Compound  Symmetry  Method  Slope of ln(magnetic moment) vs. ln(volume)  K [GPa]
GdNiGe3  Cmmm  r2SCAN  0.02  104
tetragonal NiPd₄Pt₃  I4/mmm  r2SCAN  1.59  211
orthorhombic Co₅Al  Cmmm  r2SCAN  0.48  189
orthorhombic La₂Cu₂O₅  Ima2  r2SCAN  0.91  144
hexagonal GdYO₂  P6₃/mmc  r2SCAN  0.11  107
CrTaTe4  C2/m  r²SCAN+rVV10  0.27  26.5
MgMnPd6  I4mm  r2SCAN  0.24  151
Y6SbP4  Cmcm  r2SCAN  -0.05  78.3
D8₈ Mn₅Si₃  -  r2SCAN  0.75  149
monoclinic Cu₃SnO₄  Cm  r2SCAN  -0.09  56.5
Sc6MnSb2  P-62m  r2SCAN  1.15  66.4
cubic ScCoRhIn  F-43m  r2SCAN  1.90  131
trigonal Ba₃YFe₂O₈  P-3m1  r²SCAN+U  0.04  83.5
monoclinic SnVTe₄  C2/m  r²SCAN+rVV10  0.39  31.8
hexagonal LaCoP  P6₃/mmc  r2SCAN  2.81  106
MnFeCoSi  F-43m  r2SCAN  0.64  237